DFT results

formula, space group, theory, bulk elastic modulus [GPa]
BPt₂Rh₄Y₂, "I4/mmm, no. 139", r2SCAN, 192
Mn₂RhTa₃, "P4/mmm, no. 123", r2SCAN, 251
Ca2Ru7O18, P-1, r2SCAN, 126
Sr2AgAl3, Cm, r2SCAN, 46
Au₂Ca₃Si₃, "Cmcm, no. 63", r2SCAN, 49
Na₄ZnP₆O₁₈·6H₂O, "P1̄, no. 2", r2SCAN, 32
Au₃LaSr₂, "Cmmm, no. 65", r2SCAN, 49
AgAuGe₂La₂, "P3m1, no. 156", r2SCAN, 80
Sc3HfRh4, R-3m, r2SCAN, 159
BaO₇Si₂Zr, "C2, no. 5", r2SCAN, 133
AuC₂GeSc₄, "P6̄m2, no. 187", r2SCAN, 110
AlFeZn₂, "I4/mmm, no. 139", r2SCAN, 120
GeO₂₄P₆Ta₃, "R3, no. 146", r2SCAN, 67
Ag₃Au₂, "Immm, no. 71", r2SCAN, 123
BaMg2Cu2, C2/m, r2SCAN, 34
BaMn₃O₁₄P₄, "P2₁/c, no. 14", r²SCAN+U, 85